First-principles data

Q: What does DD-r2SCAN give for the complex formed by substitutional In on the Hf site and substitutional Ta on the Hf site in monoclinic HfO2 (P2_1/c, #14) (lowest-energy configuration for each charge state) (remark: the supercell may bias an open shell's anisotropy; not checked against measurements)?
A: The lowest eigenvalue of the elastic dipole tensor in charge state -1, with the Fermi level at the VBM (positive for lattice expansion) is -1.0 eV, the middle eigenvalue of the elastic dipole tensor, charge state -1, E_F at the valence band maximum (positive for lattice expansion) is 2.6 eV and the P_max(q = -1, E_F = E_VBM), largest eigenvalue of the elastic dipole tensor (positive = expansion) is 5.5 eV.

Task: estimate the DD-r2SCAN result for Ga on As's site next to interstitial H in zinc-blende GaAs (F-43m) (in its lowest form at each charge) (remark: the spin is unsure).
Answer: lowest eigenvalue of the elastic dipole tensor in charge state +1, with the Fermi level at the VBM (positive for lattice expansion) -0.1 eV, middle eigenvalue of the elastic dipole tensor, charge state +1, E_F at the valence band maximum (positive for lattice expansion) 9.5 eV and P_max(q = +1, E_F = E_VBM), largest eigenvalue of the elastic dipole tensor (positive = expansion) 11.0 eV

Task: estimate the HSE06 result for C on Si's site next to Pt on Si's site in diamond cubic Si (Fd-3m) (in its lowest form at each charge).
Answer: lowest eigenvalue of the elastic dipole tensor in charge state -1, with the Fermi level at the VBM (positive for lattice expansion) -25.6 eV, middle eigenvalue of the elastic dipole tensor, charge state -1, E_F at the valence band maximum (positive for lattice expansion) -18.4 eV and P_max(q = -1, E_F = E_VBM), largest eigenvalue of the elastic dipole tensor (positive = expansion) -7.4 eV